Computed values

the gas-phase dissociation PH(CF3)⁻ → P(CF3)⁻ + H was studied in ωB97M-V//ωB97X-D3(BJ) (remark: not checked against measurements), where its dissociation energy at 0 K equals 3.53 eV.